- cubic SeZn, Fe in an interstitial position, charge state +1, 3 unpaired electrons, free-carrier scattering neglected, defect concentration 1 × 10²⁰ cm⁻³: r²SCAN + T-matrix and Boltzmann transport (remark: this method missed its lab check on dopants that give free carriers; the defect's scattering is probably a little low; leaves out scattering by the defect's spin or reorientation) reduction in lattice thermal conductivity at 300 K 27 %, 300 K thermal resistivity rise due to defects 20 m K/kW
- a-Al$_2$O$_3$/a-SiO$_2$ stack, Al atom (bonded to 4 O at 1.70 to 1.89 Å; 2.9 Å from the defect's centre; 3.2 Å into the amorphous Al2O3 from the interface) at an O vacancy with added 2 H (charge +2; 0.4 Å into the amorphous Al2O3 from the interface) in a stack: PBEsol ΔSCF on HSE06 geometries (remark: atoms' shifts narrowly missed their lab check; one small model of the interface; includes a wider rearrangement of the stack; the frozen core made Al's shifts 12% off in test molecules) Al 2p core-level shift (CLS) referenced to the same atom in the defect-free cell 2.05 eV, initial-state Al 2p binding energy shift relative to the same atom in the defect-free structure 2.13 eV, Al 2p chemical shift due to final-state effects, relative to the same atom in the defect-free system -0.08 eV
- transition state of the gas-phase reaction MoCp2 + Si(OOH)(OSiH3)3 → MoH(OOSi(OSiH3)3)Cp2, singlet path; second reactant: a molecular model of a hydroperoxide; surface modeled: silica: ωB97X-D3(BJ) length of the H-O bond being cleaved 1.22 Å, bond order (Mayer) of the H–O bond undergoing cleavage 0.43, forming Mo–H bond length 1.81 Å, Mayer bond order between the bond-forming Mo and H atoms 0.44, forming Mo–O bond length 2.31 Å, Mayer bond order between the bond-forming Mo and O atoms 0.26
- amorphous In-Zn oxide (In:Zn = 1:3), Zn atom (bonded to 4 O; 3.54 Å from the defect) at interstitial H (charge -1; as H on metal; nearest metals Zn at 1.6 Å, In at 1.9 Å, Zn at 2.4 Å, Zn at 3.1 Å and Zn at 3.4 Å): LAK on r²SCAN geometries (remark: such values missed their lab check; a learned potential made the glass; usually not the lowest form at this charge) nuclear quadrupole coupling constant C_Q of ⁶⁷Zn 28.0 MHz
- Al$_2$Pt [Fm-3m], Cr on the Al site: r²SCAN (remark: not checked against measurements) Cr impurity formation energy, referenced to bulk Cr and bulk Al 1.52 eV
- monoclinic HfO2 [P21/c], Zr on Hf's site next to interstitial N, charge +3: r²SCAN (remark: such values missed their lab check) initial-state O 1s BE shift vs. pristine bulk (one atom, 2.0 Å from defect center) 0.89 eV, O 1s BE shift vs. the defect-free crystal in the initial-state approximation (single atom 2.1 Å from the defect centre, 3rd highest in value of 3 environments at this distance) 0.48 eV, initial-state ΔE$_B$(O 1s) w.r.t. perfect crystal (one atom at r = 2.1 Å from defect center, 2nd highest value of 3 site types at this r) 2.40 eV, initial-state ΔE$_B$(O 1s), defective minus perfect crystal, for a single atom 2.1 Å from the defect centre (highest signed value of 3 site types there) 2.84 eV, O 1s binding energy shift from the defect-free crystal in the initial-state approximation, for one atom 2.2 Å from the defect centre (lower value of 2 site types at this distance) 0.75 eV, O 1s BE(defective) − BE(pristine), initial state only, single atom, higher-valued of 2 kinds of site at 2.2 Å from the defect centre 2.58 eV
- Ni(CH3CH(CH3)NCHCHNC(CH3)CH3)(iPr-dad) adsorbed on Ni/Si-terminated NiSi(010) (axes b < a < c), iPr-dad: 1,4-diisopropyl-1,4-diazabutadiene: r²SCAN+rVV10//rev-vdW-DF2 (remark: the same calculation in rev-vdW-DF2 missed its lab check; some starts fell apart, so it may be short-lived) E$_{form}$ using solid Ni and CH$_4$, NH$_3$ and H$_2$ gases as references 13.53 eV
- alpha-N$_4$Si$_3$, Ge on the Si site, Wyckoff position 6c, coordinated by 4 N at an average distance of 1.74 Å: DD-RSH-CAM (remark: the carriers may be the host's own; a charge may not be stable) transition level (−4/−2) above E$_v$ 6.65 eV, transition level (−4/−2) below E$_c$ 0.61 eV
- Pca2₁ ZrO$_2$, in-plane lattice fixed to the polar phase's (011) plane at +1% biaxial strain, most stable orientation of this phase: HSE06 on r²SCAN+rVV10 geometries (remark: not checked against measurements) calculated energy gap 5.49 eV
- NbSi$_2$ [P6$_2$22], one P atom captured by the Nb monovacancy: PBEsol on rescaled r²SCAN geometries (remark: not checked against measurements) common logarithm of the vacancy content per matrix atom that puts half of the P in P–vacancy complexes at 100 °C -38.0, common logarithm of the vacancy content per matrix atom that puts half of the P in P–vacancy complexes at 400 °C -21.7, common logarithm of the vacancy content per matrix atom that puts half of the P in P–vacancy complexes at 800 °C -14.2
- amorphous In-Ga mixed oxide with a molar In-to-Ga ratio of 2:1, In atom (bonded to 6 O; 2.78 Å from the defect) at interstitial H (charge +1; as a hydroxyl; nearest metals Ga at 2.4 Å, Ga at 2.4 Å, Ga at 2.4 Å, In at 2.8 Å and In at 2.9 Å): HSE06 on r²SCAN geometries (remark: such values missed their lab check, which had only other elements; a learned potential made the glass) ¹¹⁵In C_Q -187 MHz
- substitutional Ga on an Al site near the amorphous Al$_2$O$_3$/amorphous InGa$_3$Zn$_2$O$_8$ interface, 2.0 Å into the amorphous Al2O3 from interface 2, at a site bonded to 4 O, Fermi level at the VBM of amorphous InGa3Zn2O8, against α-Ga and fcc Al: HISS (remark: one site in one model; a hybrid's energy for a metal is a doubtful reference; not checked against measurements) defect formation energy in charge state +1 1.65 eV, defect formation energy in charge state 0 3.05 eV
- amorphous 5:1:6 indium-gallium-zinc oxide, metal atom (of those within 4 Å) whose 1s level changes most at interstitial H (charge +1): HSE06 on r²SCAN geometries (remark: such values missed their lab check; a learned potential made the glass; some sites aren't minima in HSE06; some sites include a lasting rearrangement of the glass) ⁶⁷Zn nuclear quadrupole coupling constant C_Q (mean absolute value, 17 sites with Zn in that position) 23.5 MHz, minimum magnitude of the ⁶⁷Zn quadrupolar coupling constant C_Q over 17 sites where that atom is Zn 10.7 MHz, max abs(C_Q) of ⁶⁷Zn over 17 sites where the atom is Zn 34.6 MHz, site-to-site variation in the absolute ⁶⁷Zn quadrupole coupling constant C_Q (1σ, 17 zinc sites) 7.0 MHz
- GaAs [F-43m], N on As's site at the perfect screw dislocation, Burgers vector 1/2⟨110⟩, line along ⟨110⟩, core structure: glide set, reconstructed with a double period, one defect per 16.0 Å of line: r²SCAN shortest interatomic distance to N at the core in charge state 0 1.84 Å, Löwdin atomic charge of N at the dislocation core (defect charge state 0) -0.79 e, distance of the lowest-energy site from the dislocation core centre, charge state 0 0.9 Å, excess Voronoi volume, in the undecorated dislocation core, of the lowest-energy site for defect charge 0 5.6 %
- Pca2_1 Hf$_{0.5}$Zr$_{0.5}$O$_2$ (101) slab in vacuum (8 cation layers), polar axis: c, ordering: alternate Hf/Zr planes, surface substitution: O → NH, count on each face: 3 per 37 Å² cell: one-shot HSE06 on r²SCAN+rVV10 orbitals and geometries (remark: not checked against measurements; it may have no barrier to the lower form; sensitive to the arrangement of H; only metastable; the k-mesh can miss a band edge) electron affinity (EA) based on the bulk conduction band edge, on the face with positive polarisation charge -0.04 eV, electron affinity (EA) based on the bulk conduction band edge, on the face with negative polarisation charge 1.73 eV
- an extra N atom in amorphous Ta4N, in one cell, at the highest saddle of the easiest endless path, with nearby atoms Ta 2.02, Ta 2.12, Ta 2.15, Ta 2.33, Ta 2.33 Å away, without zero-point energy: r²SCAN (remark: not checked against measurements; exchange with the host's own atoms wasn't searched, and may be easier; for H in metallic glasses such barriers are mostly above the measured ones; a learned potential made the glass) permeation activation energy (per atom, referenced to gas-phase N$_2$) -0.75 eV, activation energy for diffusion Q$_d$ 2.17 eV
- interstitial O near the interface of amorphous Al2O3 on amorphous InGaZnO4, 6.0 Å into the amorphous InGaZnO4 from interface 2, bonded to 2 O at charge +2, bonded to 1 Ga + 3 In + 1 Zn at charge -2: HSE (remark: one site in one model) integrated spin density in charge state -1 1 Bohr magnetons, shortest bond distance from the O atom, to a neighbouring Ga, charge state -1 1.910 Å, IAO charge on the oxygen atom (q = -1) -0.66 e, highest Hirshfeld atomic spin density, on O, q = -1 0.55 Bohr magnetons
- gas-phase reaction Ru(cyclo[CHCHCHCHN])(EtCp) + Si(O)(OSiH3)3 → Ru(cyclo[C(CHCH3)CHCHCHCH])(cyclo[CHCHCHCHN]) + Si(OH)(OSiH3)3, second reactant: a molecular model of a non-bridging oxygen, which is an Si-O radical; surface modeled: silica: ωB97X-D3(BJ) change in entropy from reactants to products at 298 K and 1 bar 5.3 J/(mol K), ΔZPE of reaction -7.1 kJ/mol
- sinoite (N$_2$OSi$_2$), P on the Si site paired with C on the N site, charge -1, spin 1/2, about C1 symmetry, nucleus: C with 1 P at 1.71 Å and 2 Si at 1.77 Å, part of the defect, 1.71 Å from the atom with the most spin: DD-PBE0 on HSE06 geometries (remark: this charge is never the stable one) A$_{iso}$(¹³C) 5.88 MHz, b(¹³C) (where A∥ = a + 2b) 1.71 MHz, Voronoi spin population of the atom 0.016 electrons
- dried amorphous SiO$_2$ substrate with exposed, strained silicon sites and 1.4 × 10¹⁴ free OH groups per cm², C atom (bonded to 3 H and C; one of 3 alike) of intact adsorbed (2,4-dimethylpentadienyl)(ethylcyclopentadienyl)ruthenium, surface coverage 0.69 nm⁻²: r²SCAN ΔSCF on r²SCAN+rVV10 geometries (remark: not checked against measurements; one small patch, and a learned potential made the glass; the surface is metastable, as it has a lower form) core-level C 1s binding-energy shift (relative to C bonded to 3 H and C in gaseous Ru(EtCp)(dmpd), C-C 1.50 Å) 1.06 eV, initial-state part of the C 1s shift (relative to C bonded to 3 H and C in gaseous Ru(EtCp)(dmpd), C-C 1.50 Å) 1.88 eV, final-state (screening) part of the C 1s shift (relative to C bonded to 3 H and C in gaseous Ru(EtCp)(dmpd), C-C 1.50 Å) -0.82 eV
- surface reaction BH$_2$OC(CH$_3$)(CHC(CH$_3$)(O))_ads → acac_ads + BH$_2$_ads on Ru(10-15), acac: acetylacetonate: harmonic transition-state theory on RPBE//rev-vdW-DF2 (remark: a lower, chelated state may have been missed) log10 of the forward rate constant in s⁻¹ at 200 °C 8.5, log10 of the forward rate constant in s⁻¹ at 300 °C 9.5, log10 of the forward rate constant in s⁻¹ at 400 °C 10.1
- an extra Cl atom in amorphous Ta50Si20N30, mean over cells, at the highest saddle of the easiest endless path: r²SCAN (remark: a learned potential made the glass) d$_{NN}$ of Cl 2.33 Å, coordination of Cl 6
- gas-phase ion-pair formation e⁻ + TeCl(OtBu) → TeCl⁻ + OtBu⁺ (rearranged) + e⁻: B2GP-PLYP-D3(BJ)//ωB97X-D3(BJ) (remark: not checked against measurements) thermodynamic threshold energy at 0 K 5.93 eV
- OH-terminated amorphous Al$_2$O$_3$ (7.2 OH nm⁻²), N atom (bonded to 2 H and C, and to Al of the surface) of intact adsorbed EtNH2, surface coverage 0.90 nm⁻²: r²SCAN ΔSCF on r²SCAN+rVV10 geometries (remark: one small patch, and a learned potential made the glass; the surface is metastable, as it has a lower form) N 1s BE (vs. E$_{vac}$ of the adsorbate-free surface, one-point calibration to experiment) 405.99 eV
- wurtzite AlN with Ca on 12.5% of the cation sites and Sn on 12.5% of the cation sites, stress-free, one quasi-random Al36Ca6Sn6N48 cell, lowest unconstrained path found for polarization reversal in 48 formula units: r²SCAN (remark: not checked against measurements) polarisation switching barrier 67.2 meV per formula unit
- water-induced Ge–O bond scission in the SiGe-oxide model cluster Ge(OH)$_3$-OSiH$_3$ in aqueous media, no further explicit waters, etchant at 1 mol/L, direct path with no adduct: DLPNO-CCSD(T)/CBS//B3LYP-D4 plus ωB97M-V/SMD solvation (remark: this method missed its lab check) relative Gibbs energy of the pre-reactive complex (25 °C, separated reactants as zero) 12.8 kJ/mol, free energy of the activated complex relative to the isolated reactants, new Ge-O bond forming as an old Ge-O bond breaks with H transfer, 25 °C 122.1 kJ/mol, relative Gibbs energy of the post-reaction complex (25 °C, separated reactants as zero) 26.2 kJ/mol
- beta-Ga$_2$O$_3$, Zn on the Ga site paired with Zn on the Ga site, lowest-energy structure taken separately for each charge: HSE (remark: the pair may not be bound; not checked against measurements) trace of the relaxation volume tensor for q = -2, E$_F$ at the VBM 6.5 Å^3, relaxation volume of the defect with charge -2, electron chemical potential at the CBM -8.4 Å^3, change in formation energy per unit tensile biaxial strain in the (001) plane for charge state -2 with the Fermi level at the valence band maximum -92 meV/%, ∂E$_{form}$/∂ε for [100] uniaxial loading with free lateral relaxation, tensile strain positive, charge -2, Fermi energy at the VBM -22 meV/%
- HF-assisted hydrolysis of the Si–O bond in Si(OH)$_3$-OH in water, 3 added explicit waters, c(etchant) = 1 mol/L, associative path instead of the lowest path located: LC-ωPBE-D3(BJ)/SMD//B3LYP-D4 (remark: this method missed its lab check) free energy of activation ΔG$_{act}$ (25 °C, max. rise from reactants or any prior minimum) 85.6 kJ/mol
- HCl-assisted oxidation by H$_2$O$_2$ in water of the Ge-Si bond in a GeH(SiH$_3$)$_2$-SiH$_3$ cluster representing SiGe, microsolvated by 3 additional waters, 1 M etchant with its components preassociated, oxidation in a single step: ωB97M-V/C-PCM//B3LYP-D4 (remark: this method missed its lab check; another saddle is lower in this method; ωB97M-V's barriers for Ge and SiGe are far above those from measured etch rates) free energy of activation ΔG$_{act}$ (25 °C, max. rise from reactants or any prior minimum) 151.5 kJ/mol, log10 k (Eyring, per bond, k in s⁻¹, 25 °C, 1 M preassociated etchant) -13.7
- In$_2$O$_3$ (amorphous), In atom (with a share of the trapped electrons; neighbours O at 2.13, 2.13, 2.21 and 2.27 Å; nearest metal In at 2.92 Å; 5.44 Å from the defect) at interstitial H (charge -1; as a hydroxyl; nearest metals In at 2.6 Å, In at 2.7 Å, In at 2.7 Å, In at 2.7 Å and In at 2.9 Å): HSE06 on r²SCAN geometries (remark: such values missed their lab check, which had only other elements; a learned potential made the glass; it may ionize in a larger cell; metals trap two of the electrons, and in HSE06 such forms are almost never as stable as charge +1) ¹¹⁵In C_Q -174 MHz, quadrupolar asymmetry parameter η$_Q$ 0.52
- an extra Ag atom in amorphous Si3N4, charge +1, mean over cells: r²SCAN (remark: not checked against measurements; a learned potential made the glass; a lower path may be missing; the guest binds to a flaw of the glass in some cells) migration barrier over 10 Å from the lowest-energy site 3.59 eV
- Co(CH$_2$CHCH$_2$)(CO)$_2$ + H$_2$O → CoH(CH$_2$CHCH$_2$)(OH)(CO)$_2$ (gas phase, oxidative addition): transition-state theory with Eckart tunneling on PBE0-D3(BJ)//ωB97X-D3(BJ) (remark: the same calculation in ωB97M-V missed its lab check on rates; may be far slower at low pressure) log10 k at 100 °C (high-pressure limit, k in cm³ molecule⁻¹ s⁻¹) -35.5